With r2SCAN, we obtain for Ti substituting for Ni at the (011) twin boundary in MnP-type NiSi (substituting on the most compressed Ni site, one solute atom per 0.66 nm²) (remark: not checked against measurements) an E_seg relative to a substitutional site in bulk NiSi (negative if bound) of 0.27 eV.